{"formula": "BaPt4Si4", "sg": "I4/m, No. 87", "case": "(100) face, film thickness 8.4 Å", "xc": "optPBE-vdW", "remark": "doubtful: it includes the strain energy of another functional's geometry", "surface formation energy [J/m^2]": 1.25}
{"formula": "NbW2Si6", "sg": "I4/mmm, No. 139", "case": "(110) face, film thickness 9.1 Å", "xc": "DFT (r2SCAN)", "surface formation energy [J/m^2]": 2.30}
{"formula": "Pd2Ni6N", "sg": "Fm-3m, No. 225", "case": "(111) face, film thickness 16.9 Å", "xc": "r²SCAN+rVV10", "surface formation energy [J/m^2]": 2.26}
{"formula": "In2AsSb", "sg": "P4/nmm", "case": "(100) surface, 11.3 Å film", "xc": "mBEEF", "remark": "doubtful: it includes the strain energy of another functional's geometry", "surface formation energy [J/m^2]": 0.31}